Computed values

According to HSE06, V3Al [Fm-3m] (remark: doubtful: it includes the strain energy of another functional's geometry) has an energy of formation of -0.19 eV/atom.

According to PBEsol, Ag substituting for Mn in Sc2MnTiO6 [R3] (1 in 4) has a net spin moment of the cell of 14 μB and a largest spin moment on one atom of 3.784 μB.

According to HSE06, neutral bismuth on the strontium site in cubic BiAgCaSr [F-43m] (32-site supercell) (remark: doubtful: the k-mesh, or the interpolation on it, may be too coarse) has a calculated gap between filled and empty levels of 0.092 eV, a net spin moment of the cell of 3 μB and a largest spin moment on one atom of 0.150 μB.

According to TM, a tantalum-for-yttrium substitution in delafossite CuYO2 [R-3m] (1 in every 7 substituted) (remark: doubtful: it includes the strain energy of another functional's geometry) has a substitution energy of 4.93 eV.

At the r²SCAN+rVV10 level, the (11-20) rhombohedral NbTaCr2C4 surface [R-3m] (thickness t = 4.6 Å) shows a net moment of 0.40 μB/atom.

At the HSE06 level, the (100) orthorhombic TiWO4 surface [P2_12_12] (thickness t = 4.6 Å) shows a calculated smallest direct gap of 1.513 eV.

At the HSE06 level, the (11-20) trigonal ZrHfCTe surface [P-3m1] (thickness t = 7.0 Å) shows a calculated band gap of 0.00 eV.

At the r²SCAN+rVV10 level, Bi substituting for Al in AlSb [F-43m] (1 in 27) (remark: doubtful) shows a substitution energy of 1.75 eV.

According to PBEsol, the (101) tetragonal Al3FeMn2 surface [P4/mmm] (thickness t = 8.1 Å) has a net moment of 1.00 μB/atom.

According to AM05, a neutral aluminum self-interstitial in orthorhombic AlPtSc [Pnma] (24-atom simulation cell, with respect to the elemental phases) (remark: doubtful: it includes the strain energy of another functional's geometry) has a defect formation energy of 1.66 eV.

At the DD-r²SCANH level, a neutral oxygen self-interstitial in rhombohedral TaLaBa2O6 [R-3] (30-site supercell) shows a calculated widest gap near the Fermi level of 5.778 eV and a calculated gap between filled and empty levels of 5.778 eV.

According to MACE-MPA-0+D3(BJ) (machine-learned potential), monoclinic AlGaSe3 [C2/m] has an energy of formation of -0.64 eV/atom.

At the optB88-vdW level, orthorhombic Rb2GeClIBr2 [Immm] shows a calculated band gap of 1.04 eV.

According to PET-OMat-S (machine-learned potential), monoclinic Ni2Pd2Ru4Si5Ge3 [Cm] has a bulk modulus of 161 GPa.

At the LDA level, the (101) tetragonal Al2Co3Mo surface [P4/mmm] (thickness t = 13.1 Å) shows a density of states within about 0.2 eV of the Fermi level of 0.692 states/eV per atom.

According to HSE06, a selenium-for-oxygen substitution in tetragonal scandium oxyfluoride [P4_12_12] (1 in every 16 substituted) has a lattice constant a of 4.941 Å, a lattice constant c of 6.414 Å, a mean distance from the doped site to its 3 nearest neighbours of 2.516 Å and a change in volume per atom of 3.018 %.